Simulation summary

AgF6MgSr (space group P42nm, no. 102) by r2SCAN shifted to the HSE06 gap => computed absorption edge offset above Eg 0.00 eV, direct absorption onset at α = 10 μm⁻¹ 3.20 eV, direct optical absorption coefficient α at λ = 589 nm 0.00 per μm, limiting efficiency of a 0.5-micrometre-thick solar cell based on the direct absorption spectrum 4.0 %
BrEuO3Ti (space group C2/m, no. 12) by r2SCAN shifted to the HSE06 gap => computed absorption edge offset above Eg 0.02 eV, direct absorption onset at α = 10 μm⁻¹ 2.76 eV, direct optical absorption coefficient α at λ = 589 nm 0.00 per μm, limiting efficiency of a 0.5-micrometre-thick solar cell based on the direct absorption spectrum 10.1 %
Sn2P2Se6 (space group P21/c) by r2SCAN+rVV10 shifted to the HSE06 gap => computed absorption edge offset above Eg 0.29 eV, direct absorption onset at α = 10 μm⁻¹ 2.43 eV, direct optical absorption coefficient α at λ = 589 nm 1.8 per μm, limiting efficiency of a 0.5-micrometre-thick solar cell based on the direct absorption spectrum 19.3 %
AsLa3Se6 (space group Cmc21, no. 36) by r2SCAN+rVV10 shifted to the HSE06 gap => computed absorption edge offset above Eg 0.22 eV, direct absorption onset at α = 10 μm⁻¹ 2.52 eV, direct optical absorption coefficient α at λ = 589 nm 0.00 per μm, limiting efficiency of a 0.5-micrometre-thick solar cell based on the direct absorption spectrum 14.9 %